First-principles data

cubic MgAuSb (F-43m, no. 216) was studied in r2SCAN+rVV10, where its elastic shear modulus equals 29 GPa and its elastic modulus equals 77 GPa.

Co2Te3 (C2/m) was studied in r2SCAN+rVV10, where its elastic shear modulus equals 42 GPa and its elastic modulus equals 103 GPa.

Within r2SCAN+U, Mn(SO4)(OH) (C2/c) is found to have an elastic shear modulus of 28 GPa and an elastic modulus of 71 GPa.

Within SCAN, orthorhombic rhodium vanadate (RhVO4) (Pnc2, no. 30) is found to have an elastic shear modulus of 91 GPa and an elastic modulus of 240 GPa.

rock-salt LaAs (Fm-3m) was studied in r2SCAN, where its elastic shear modulus equals 44 GPa and its elastic modulus equals 109 GPa.

Within r2SCAN+U, MgMo2O4 (Fd-3m) is found to have an elastic shear modulus of 43 GPa and an elastic modulus of 118 GPa.

triclinic Tl4Ag2Hg5Te8 (P-1, no. 2) was studied in PBEsol, where its elastic shear modulus equals 10 GPa and its elastic modulus equals 26 GPa.

trigonal Na2LaTi2RuO9 (P-3c1, no. 165) was studied in r2SCAN+U, where its elastic shear modulus equals 94 GPa and its elastic modulus equals 239 GPa.